Calculated properties

[PBE0-D3(BJ)] the gas-phase reaction Sr(NEtMe)2 → SrH(NEtMe) + MeN=CHMe (remark: not checked against measurements; the saddle lies below the separated products): one-step enthalpy of the transition state relative to the reactants at 298 K = 91.2 kJ mol⁻¹, one-step activation entropy at 298 K and 1 bar = 11 J/(mol K)
[r2SCAN-D4//PBE0-D3(BJ)] gas-phase reaction MoOCl4 + HF → MoOFCl3 + HCl (remark: not checked against measurements; the barrier from the reactants' complex may be much higher): Δ‡H (one step, 298 K, from separated reactants) = 11.6 kJ mol⁻¹
[PBE0-D3(BJ)] gas-phase reaction AlH2Br → AlH + HBr (remark: not checked against measurements; the saddle lies below the separated products): one-step enthalpy of the transition state relative to the reactants at 298 K = 261.9 kJ mol⁻¹, one-step activation entropy at 298 K and 1 bar = 11 J/(mol K)
[PBE0-D3(BJ)//ωB97X-D3(BJ)] gas-phase oxidative addition Ru(C2H5)Cp(CO) + HI → RuH(C2H5)CpI(CO) (remark: the same calculation in ωB97M-V missed its lab check on activation energies): ΔH‡ (298 K, singlet path, vs. separated reactants) = 14.2 kJ mol⁻¹
[r2SCAN-D4//PBE0-D3(BJ)] gas-phase reaction HfEt4 + H2O → HfEt3(OH) + C2H6 (remark: not checked against measurements; the reactants first form a complex; the barrier from the reactants' complex may be much higher): Δ‡H (one step, 298 K, from separated reactants) = -29.5 kJ mol⁻¹
[PBE0-D3(BJ)//ωB97X-D3(BJ)] the gas-phase protolysis MoCl4 + (CH3)2NNH2 → Mo(CH3N(CH3)NH)Cl3 + HCl (remark: the same calculation in ωB97M-V missed its lab check on activation energies; the saddle lies below the separated products): 298 K activation enthalpy for the triplet channel measured from the separated-reactant asymptote = -33.3 kJ mol⁻¹
[ωB97M-V//PBE0-D3(BJ)] gas-phase reaction Ge(OiPr)2 → GeH(OiPr) + Me2CO (remark: not checked against measurements; the saddle lies below the separated products): one-step enthalpy of the transition state relative to the reactants at 298 K = 130.4 kJ mol⁻¹, single-step barrier height in Gibbs free energy at 298 K and 1 bar = 132 kJ mol⁻¹, single-step barrier height in Gibbs free energy at 500 K and 1 bar = 132 kJ mol⁻¹, single-step barrier height in Gibbs free energy at 700 K and 1 bar = 132 kJ mol⁻¹
[ωB97M-V//PBE0-D3(BJ)] gas-phase reaction Si(OH)(OtBu)3 + HF → SiF(OH)(OtBu)2 + tBuOH (remark: not checked against measurements; the barrier from the reactants' complex may be much higher): Δ‡H (one step, 298 K, from separated reactants) = 48.7 kJ mol⁻¹, single-step activation free energy from separated reactants at 298 K and 1 bar = 98 kJ mol⁻¹, single-step activation free energy from separated reactants at 500 K and 1 bar = 132 kJ mol⁻¹, single-step activation free energy from separated reactants at 700 K and 1 bar = 166 kJ mol⁻¹